phonons alone in PBEsol, at 300 K gives CuSiZr (P4/nmm, no. 129) a mean free path of electrons at 300 K of 12.0 nm. phonons alone in PBEsol, at 300 K predicts that Heusler Cu2HfAl (Fm-3m) has a mean free path of electrons at 300 K of 8.8 nm. phonons alone in PBEsol, at 300 K predicts that FNiPYb (P4/nmm, no. 129) has a mean free path of electrons at 300 K of 4.4 nm. phonons alone in PBEsol, at 300 K gives CaH3Rh (Pm-3m, no. 221) a mean free path of electrons at 300 K of 58.8 nm. phonons alone in r²SCAN, at 300 K predicts that ScWTcOs (F-43m) has a mean free path of electrons at 300 K of 44.0 nm. phonons alone in PBEsol, at 300 K gives ε-FeSi-type NiSi a mean free path of electrons at 300 K of 7.4 nm. phonons alone in PBEsol, at 300 K gives Ir2LuSc (Fm-3m, no. 225) a mean free path of electrons at 300 K of 60.6 nm. phonons alone in PBEsol, at 300 K gives Rh3Tc (P6_3/mmc, no. 194) a mean free path of electrons at 300 K of 6.0 nm.